Simulation summary

Within r²SCAN, OsRh2Ir2 (space group C2/m) is found to have a net magnetic moment of 0.00 μB/atom. Y2NiPt (space group Fm-3m) was studied in r²SCAN, where its density equals 8.85 g/cm³, its energy above competing phases equals 62 meV/atom, its cohesive energy equals 5.44 eV/atom and its states at Fermi level equals 0.60 per eV per atom. Within r²SCAN, ZnSO₄ (space group Cmcm) is found to have an electronic permittivity by r2SCAN of 2.93. Within PBE spin-spin tensor, the NV⁻ defect with three cap-site Si atoms in diamond is found to have a zero-field splitting D of 2579 MHz and a rhombic splitting E of 0.430 MHz. Experiment gives Zn(OH)2 (P212121) a formation enthalpy of -644 kJ/mol (orthorhombic). Within r²SCAN, wülfingite (Zn(OH)₂) is found to have a formation energy of -1.28 eV/atom. The (11-20) face of W₂MoC₃ (tungsten molybdenum carbide) (space group R32) was studied in RPBE (remark: on the W2Mo side of (11−20), nearest to W), where its barrier to splitting adsorbed N2 in RPBE equals 1.25 eV, its barrier to splitting gaseous N2 in RPBE equals 0.13 eV and its transition-state energy for splitting N2 in RPBE equals 0.11 eV. The (112) face of NdPtSi (neodymium platinum silicide) (space group I4₁md) was studied in PET-MAD, on structures that it relaxed and DFT didn't (remark: on the Si side of (112), nearest to Si), where its barrier to splitting gaseous N2 by a learned potential, which relaxed the structures equals 0.88 eV, its barrier to splitting adsorbed N2 by a learned potential, which relaxed the structures equals 1.33 eV, its transition-state energy for splitting N2 by a learned potential, which relaxed the structures equals 0.88 eV and its energy of N2's fragments side by side by a learned potential, which relaxed the structures equals -0.60 eV. CuZnS₂ (copper zinc sulfide) (space group P-4m2) was studied in r²SCAN, where its formation energy equals -0.61 eV/atom. Within PBE bands matched to HSE06, with golden-rule ionisation and PBE phonon scattering in an energy-diffusion equation, 1 µm of In2AsP, doped to 2e15 cm⁻³ is found to have a field at which holes ionise 10⁴ times per cm of 0.327 MV/cm. Th₃AsO₅ (space group C2/m) was studied in r2SCAN+rVV10, where its net magnetic moment equals 0.00 μB/atom. The (100) face of Sn₂TeO₇ (space group C222₁) was studied in r2SCAN+rVV10, where its semilocal ionisation energy equals 10.35 eV and its semilocal electron affinity equals 9.01 eV. a crystal of Ga₂O₃ with magnesium doping of 10^15 per cm³, thermally annealed at 950 °C following 950 °C growth at anion share 1 under hydrogen at 10^0 bar was studied in r2SCAN (remark: hydrogen from H2 or its compound with the anion, whichever gives it the lower chemical potential), where its acceptor level equals 0.385 eV. Within HSE, NaAcTe₂ (sodium actinium telluride) (space group R-3m) is found to have a calculated band gap of 2.24 eV. Ga-doped Si (10^19.78 cm⁻³) grown at 1000 °C was studied in r2SCAN (remark: in holes, at the solubility limit), where its log10 of the doping limit per cm³ equals 20.25. InIO₅ (space group C2/c) was studied in HSE06+D3, where its calculated least direct gap equals 2.55 eV and its density equals 6.33 g/cm³. Within RPBE, the (101) face of ErTcSi (erbium technetium silicide) (space group Pnma) is found to have an adsorption energy of N by RPBE of -1.66 eV.